{"formula": "LaAu2GaAl", "sg": "I-4m2", "xc": "r²SCAN", "states at the Fermi level per eV per atom of its element (La 5d)": 0.77, "states at the Fermi level per eV per atom of its element (La 4f)": 0.095, "states at the Fermi level per eV per atom of its element (Au 5d)": 0.095, "states at the Fermi level per eV per atom of its element (Ga 4s)": 0.033, "states at the Fermi level per eV per atom of its element (Ga 4p)": 0.42, "states at the Fermi level per eV per atom of its element (Al 3p)": 0.39}